Ge3Y(131) (Cmcm), terminated by 2 Ge over Ge
functional: DFT (r2SCAN)
vacuum work function: 3.89 eV